Ti2ZrN3(001) slab (#71), 18.6 Å thin film
functional: PBE
work function Φ: 3.35 eV

CoMnB4(110) slab (#25), 9.4 Å thin film
functional: PBEsol
work function Φ: 5.26 eV